DFT results

Q: What does r2SCAN give for a (110) slab of SrCaPBr (space group P4/mmm, no. 123) (9.2 Å thick film)?
A: The electron affinity (EA) is 2.50 eV.

Task: estimate the HSE06@PBE result for 6H-SiC.
Answer: calculated largest Eg near the Fermi energy 2.970 eV and calculated energy of the lowest unoccupied state relative to the highest occupied state 2.970 eV
Measurements on SiC (P63mc) find a band gap of 2.86 eV (6H, 300 K).